- BeZn5S3Te3 [P3m1]: r²SCAN formation energy per atom -0.70 eV atom⁻¹
- Ba2AlTe4 [P2_1/m]: GAM formation energy per atom -0.84 eV atom⁻¹
- LaAuPdGe2 [I-4m2]: MACE-MPA-0 (machine-learned potential) formation energy per atom -0.74 eV atom⁻¹
- TiNbSi2 [C2/m]: MS-B86bl formation energy per atom -0.42 eV atom⁻¹
- AuAlTe2 [I-42d]: SOGGA formation energy per atom -0.17 eV atom⁻¹
- HfZrRh2As2 [R3m]: LAK formation energy per atom -1.04 eV atom⁻¹
- AgZnAsO4 [I-4]: HSE06 formation energy per atom -1.19 eV atom⁻¹
- Zr3HfCN3 [Amm2]: r²SCAN+SOC formation energy per atom -1.76 eV atom⁻¹
- WAl [Fd-3m]: PET-OMAD-S (machine-learned potential) formation energy per atom 0.01 eV atom⁻¹
- Sr4ZnTl [P4/mmm]: HSE06 formation energy per atom -0.21 eV atom⁻¹
- Ti3Al [Pmmn]: LDA formation energy per atom -0.27 eV atom⁻¹ [measured: Ti3Al (P63/mmc): formation enthalpy -100.4 kJ/mol (300 K)]
- Ag2PbCl4 [C2/m]: rev-vdW-DF2 (remark: doubtful: it includes the strain energy of another functional's geometry) formation energy per atom -0.84 eV atom⁻¹
- SrNb2O6 [C2/m]: LDA (remark: doubtful: it includes the strain energy of another functional's geometry) formation energy per atom -3.09 eV atom⁻¹
- NaLiSn2Br6 [R3]: PET-OMat-S (machine-learned potential) formation energy per atom -1.22 eV atom⁻¹
- Sr2Hf3S8 [C2/m]: PET-MAD-S 1.6 (machine-learned potential) formation energy per atom -2.04 eV atom⁻¹
- RhBiSe [P213]: r²SCAN formation energy per atom -0.48 eV atom⁻¹